Simulation summary

Q: What does r²SCAN+rVV10 give for amorphous Hf₀.₇₄Al₀.₂₆O₁.₀₅N₀.₅₄ (remark: a learned potential made the glass; this method failed its lab check; its conductivities tend to be low)?
A: The κAF at 100 K is 0.372 W/m·K, the κAF at 150 K is 0.518 W/m·K, the κAF at 200 K is 0.635 W/m·K, the κAF at 250 K is 0.724 W/m·K, the κAF at 400 K is 0.876 W/m·K and the κAF at 500 K is 0.925 W/m·K.